DFT results

Compound; Symmetry; Method; d_max from Ru to its first coordination shell [angstrom]
TiRuIr2O8; Pmmm; PBE; 1.996